DFT results

r2SCAN meta-GGA predicts that ScRe2 in contact with AlN(10-10) has a specific interface energy γ_i of 2.40 J/m2.
r2SCAN meta-GGA gives Ga in contact with 6H-SiC(000-1) a specific interface energy γ_i of 1.42 J/m2.
r2SCAN meta-GGA predicts that IrGa on Si(111) has a specific interface energy γ_i of -0.02 J/m2.
r2SCAN meta-GGA predicts that Ni2Si in contact with Si(110), with interfacial Zr has a specific interface energy γ_i of 0.61 J/m2.
r2SCAN meta-GGA gives NbS in contact with Ge(110) a specific interface energy γ_i of 0.38 J/m2.
r2SCAN meta-GGA gives LaGe in contact with SiGe(001) a specific interface energy γ_i of 0.34 J/m2.
r2SCAN meta-GGA gives ScIn3 in contact with diamond(001) a specific interface energy γ_i of 3.75 J/m2.
r2SCAN meta-GGA gives Ca5Si3 in contact with Si(111), with interfacial Al a specific interface energy γ_i of 0.39 J/m2.
r2SCAN meta-GGA gives Lu in contact with Si(001) a specific interface energy γ_i of -2.14 J/m2.
r2SCAN meta-GGA predicts that Pd2Si in contact with ZnS(001) has a specific interface energy γ_i of 1.36 J/m2.
r2SCAN meta-GGA predicts that Ru2P in contact with Ge(111) has a specific interface energy γ_i of 0.70 J/m2.
r2SCAN meta-GGA predicts that Ti5Ge3 on AlGaSb2(001) has a specific interface energy γ_i of 0.95 J/m2.